Computed values

Formula  Space group  Case  Method  Remark  Result
GaLuO3  R-3c  -  r2SCAN  -  electron effective mass m* 0.40 m_e
W2Nb2TaSi10(010) slab  Fmmm  thickness t = 8.0 Å  r2SCAN  -  specific surface energy 2.14 J/m2
In9SnBi2  P4/mmm  neutral In-on-Bi antisite, 24-atom cell  AM05  doubtful: the cells may differ in a second way, such as a distortion that only some of them made, so their differences needn't come from the stated change  N(E) within ~0.4 eV of E_F 0.466 states/eV per atom
CsGeTaS5(010) slab  P-1  thickness t = 13.2 Å  SG4  doubtful: it includes the strain energy of another functional's geometry  specific surface energy 0.17 J/m2
ScZr3Sn2  P-4m2  -  r2SCAN  -  cell length a 4.184 angstrom; lattice constant c 7.912 angstrom
platinous sulfide  P4_2/m  point defect Ir_Pt (site 1 of 3), substituted fraction x = 1/16  vdW-DF2  doubtful: the moment doesn't fit the electron count, so bands are partly filled on this k-mesh  total magnetic moment per cell 0.790 μB; maximum local spin moment 0.450 μB
Bi2Mg4N(100) slab  I4/mmm  thickness t = 10.9 Å  PBEsol  -  specific surface energy 0.71 J/m2
Al5Ga2N7  C2/m  -  HSE12s  -  calculated VBM–CBM gap 4.69 eV
TiZrSiGe(010) slab  Pm  thickness t = 9.2 Å  r2SCAN  -  specific surface energy 1.65 J/m2
Ni6HfSi4  P-6m2  neutral point defect V_Si (9-fold site), 33-atom host supercell  r2SCAN  -  average displacement of first-nearest-neighbor atoms away from the defect site -0.043 angstrom; maximum host-atom displacement 0.067 angstrom
CoPtGe  P3m1  -  r2SCAN  doubtful: it relaxed to a cell whose proportions differ from the given one's by over 8%  N(E) within ~0.2 eV of E_F 0.467 states/eV per atom; spin polarization near E_F -37.27 %; isotropic shear modulus μ (Hill approximation) 38.89 GPa; isotropic Young's modulus in the Voigt–Reuss–Hill (VRH) scheme 107.4 GPa; elastic constant C11 267.9 GPa; elastic constant C12 157.6 GPa
ZnPd6La2(0001) slab  P-3m1  thickness t = 11.7 Å  PBEsol  -  specific surface energy 1.12 J/m2
NiNaAsO4  R-3  point defect Mo_As, substituted fraction x = 1/6  r2SCAN+rVV10  -  total magnetic moment per cell 11 μB; maximum local spin moment 1.679 μB
GaIr2Y5  Fmmm  -  HSE06  -  N(E) within ~0.4 eV of E_F 0.773 states/eV per atom
Al3In4P4As3  P1  neutral point defect P_In (site 4 of 4), 28-atom simulation cell, with respect to the elemental phases  rMS-RPBEl  doubtful: it includes the strain energy of another functional's geometry  energy of formation 2.32 eV
Ga2Cu2Te3S  C2  -  HSE06  doubtful: it includes the strain energy of another functional's geometry  E_mix (ref. CuGaTe2 and CuGaS2, both I-42d) 29.27 meV atom⁻¹